{"compound": "BaWO4", "space_group": "P4/nbm", "method": "HSE06", "ΔH_f [eV/atom]": -2.64, "experiment": "BaWO4 (tetragonal, I41/a): formation enthalpy = -1634 kJ/mol"}
{"compound": "Ca2MgAs2", "space_group": "Cmc21", "method": "r2SCAN", "ΔH_f [eV/atom]": -1.27}
{"compound": "TlS (thallium monosulfide)", "space_group": "Cmce", "method": "r²SCAN+rVV10", "ΔH_f [eV/atom]": -0.32, "experiment": "TlS (I4/mcm): formation enthalpy = -52.72 kJ/mol (298 K)"}
{"compound": "Zr2FeB3", "space_group": "P63/mmc", "method": "r2SCAN", "ΔH_f [eV/atom]": 0.00}
{"compound": "NaBO2", "space_group": "P21/c", "method": "PBEsol", "ΔH_f [eV/atom]": -2.26, "experiment": "NaBO2 (R-3c): formation enthalpy = -977 kJ/mol (298.15 K)"}
{"compound": "K2Sn2S5", "space_group": "C2/c", "method": "r2SCAN", "ΔH_f [eV/atom]": -0.92}
{"compound": "RbCuFe2O4", "space_group": "P21", "method": "r2SCAN", "ΔH_f [eV/atom]": -1.46}
{"compound": "SiH4", "space_group": "C2/c", "method": "r²SCAN+D3", "ΔH_f [eV/atom]": 0.00}